According to r²SCAN+rVV10, GeSc₄Se₇ (space group P3̄m1, No. 164) has a lattice constant a of 3.881 Å, a lattice parameter c of 22.05 Å, a mass per unit volume of 4.650 g/cm^3, a mean nearest-neighbour (NN) spacing of 2.671 Å, a d_min(Se–first shell) of 2.603 Å and a longest Se–X distance (X = first-shell neighbor) of 2.866 Å. According to PBEsol, Ba2Zn7Al (space group P-4m2) (remark: doubtful: the k-mesh, or the interpolation on it, may be too coarse) has a lattice constant a of 4.430 Å and a lattice parameter c of 10.80 Å. According to PBEsol, ScRh2NiB (space group P4/mmm) has a lattice constant a of 4.077 Å, a lattice parameter c of 3.850 Å, a mass per unit volume of 8.308 g/cm^3 and a mean nearest-neighbour (NN) spacing of 2.146 Å. According to r2SCAN, SnPdTe3Se (space group P3m1) has a lattice constant a of 4.082 Å, a lattice parameter c of 11.24 Å, a mass per unit volume of 7.030 g/cm^3, a mean nearest-neighbour (NN) spacing of 2.804 Å, a d_min(Te–first shell) of 2.692 Å and a longest Te–X distance (X = first-shell neighbor) of 3.529 Å. According to HSE06, AlCsSe₂ (space group Immm, No. 71) (at 8 GPa) has a lattice constant a of 5.748 Å, a unit cell dimension b of 6.940 Å, a lattice parameter c of 10.49 Å, a mass per unit volume of 5.043 g/cm^3, a mean nearest-neighbour (NN) spacing of 2.579 Å and a mean distance between the selenium site and the 2 closest atoms of 2.340 Å. At the HSE06 level, SnIn₂SrO₆ (space group R3̄, No. 148) (+1% biaxial strain in the (0001) plane) shows a lattice constant a of 5.585 Å, a lattice parameter c of 17.53 Å, a mass per unit volume of 5.595 g/cm^3, a mean nearest-neighbour (NN) spacing of 2.153 Å, a d_min(Sr–first shell) of 2.570 Å and a longest Sr–X distance (X = first-shell neighbor) of 2.570 Å. According to r2SCAN, Ga₃CuAgNi₃ (space group Pmm2, No. 25) has a lattice constant a of 2.735 Å, a unit cell dimension b of 7.361 Å, a lattice parameter c of 5.165 Å, a mass per unit volume of 8.890 g/cm^3, a mean nearest-neighbour (NN) spacing of 2.456 Å and a d_min(Cu–first shell) of 2.523 Å. At the HSE06 level, SnCaTe₂ (space group P4/mmm, No. 123) shows a lattice constant a of 4.500 Å, a lattice parameter c of 6.410 Å, a mass per unit volume of 5.296 g/cm^3 and a mean nearest-neighbour (NN) spacing of 3.182 Å. According to PBE+U, KMnNiF6 (space group Imma) has a lattice constant a of 7.172 Å, a unit cell dimension b of 7.712 Å and a lattice parameter c of 10.08 Å. At the r2SCAN level, Cd₃Ag₂Au₄ (space group C2/m, No. 12) (-0.8% biaxial strain in the (010) plane) shows a lattice constant a of 9.506 Å, a unit cell dimension b of 3.056 Å, a lattice parameter c of 11.81 Å, a mass per unit volume of 13.31 g/cm^3, a mean nearest-neighbour (NN) spacing of 2.823 Å and a d_min(Cd–first shell) of 2.755 Å. According to r2SCAN, Ir₂MgO₆ (space group P4₂/mnm, No. 136) has a lattice constant a of 4.532 Å, a lattice parameter c of 9.318 Å, a mass per unit volume of 8.760 g/cm^3 and a mean nearest-neighbour (NN) spacing of 1.949 Å. At the rev-vdW-DF2 level, Pd2TeSe3 (space group Pc) (-1.5% biaxial strain in the (010) plane) shows a lattice constant a of 6.257 Å, a unit cell dimension b of 6.433 Å, a lattice parameter c of 6.271 Å, a mass per unit volume of 7.598 g/cm^3, a mean nearest-neighbour (NN) spacing of 2.567 Å and a d_min(Te–first shell) of 2.661 Å. According to r2SCAN, PdNiHf₈ (space group P4/mmm, No. 123) has a lattice constant a of 3.175 Å, a lattice parameter c of 19.89 Å, a mass per unit volume of 13.19 g/cm^3, a mean nearest-neighbour (NN) spacing of 2.923 Å, a d_min(Hf–first shell) of 2.755 Å and a longest Hf–X distance (X = first-shell neighbor) of 3.586 Å. According to r2SCAN, TiHfN2 (space group R-3m) (at 2 GPa) has a lattice constant a of 3.109 Å, a lattice parameter c of 15.07 Å, a mass per unit volume of 10.04 g/cm^3, a mean nearest-neighbour (NN) spacing of 2.182 Å, a d_min(Hf–first shell) of 2.209 Å and a longest Hf–X distance (X = first-shell neighbor) of 2.209 Å. According to r2SCAN, PtFe₇ (space group I4/mmm, No. 139) has a lattice constant a of 4.107 Å, a lattice parameter c of 11.68 Å, a mass per unit volume of 9.877 g/cm^3 and a mean nearest-neighbour (NN) spacing of 2.496 Å. According to PBEsol, CoTa₄Nb₅ (space group P4/mmm, No. 123) has a lattice constant a of 3.234 Å, a lattice parameter c of 16.07 Å, a mass per unit volume of 12.32 g/cm^3 and a mean nearest-neighbour (NN) spacing of 2.776 Å.